First-principles data

trigonal Ti3SSe5 (P3m1, No. 156) by rVV10 => density 4.790 g/cm³, mean distance to the nearest neighbour 2.551 Å, lattice constant a 3.554 Å, lattice constant c 18.08 Å, mean distance from the Ti site to its 6 nearest neighbours 2.560 Å
InAlO3 (R3c) by DFT (r2SCAN) => density 6.193 g/cm³, mean distance to the nearest neighbour 1.930 Å, lattice constant a 5.145 Å, lattice constant c 13.32 Å, mean distance from the In site to its 6 nearest neighbours 2.195 Å
K2OsO2Br2Cl2 (Fmmm) by hybrid DFT (HSE06) => density 3.658 g/cm³, mean distance to the nearest neighbour 2.425 Å, lattice constant a 8.996 Å, lattice constant b 10.10 Å, lattice constant c 10.62 Å, mean distance from Cl to its nearest neighbour 2.396 Å
AgAuGa2Te4 (P1) by DFT (PBEsol) => density 7.121 g/cm³, mean distance to the nearest neighbour 2.618 Å, lattice constant a 4.344 Å, lattice constant b 7.266 Å, lattice constant c 8.113 Å, mean distance from Au to its 4 nearest neighbours 2.689 Å